Task: estimate the HSE06 on r²SCAN geometries result for a Zn atom (bonded to 4 O; 3.74 Å from the defect) at interstitial H (charge -1; as a hydroxyl; nearest metals Zn at 2.4 Å, Zn at 2.4 Å, Zn at 2.6 Å, Zn at 2.7 Å and Zn at 3.2 Å) in amorphous Ga-Zn oxide (Ga:Zn = 1:1) (remark: such values missed their lab check; a learned potential made the glass; metals trap two of the electrons; includes a lasting rearrangement of the glass).
Answer: ⁶⁷Zn quadrupolar coupling constant C_Q -29.1 MHz